hexagonal ReO₃ in P6₃22 by DFT-PBEsol => computed band gap 0.00 eV; vs expt.: ReO3 (Pm-3m): band gap 0 eV (metallic, no gap)